At the PBEsol on HSE06 geometries level, the complex formed by an arsenic-for-nitrogen substitution and a calcium-for-gallium substitution in GaN (charge 0, spin 1/2, about C3v symmetry, nucleus: Ga with 3 N at 1.91 to 1.95 Å and 1 As at 2.28 Å, 2.28 Å from the atom with the most spin, mean of 3 alike) shows a nuclear quadrupole coupling constant (NQCC) of gallium-69 of 17.5 MHz and a Voronoi spin population of the atom of 0.011 electrons.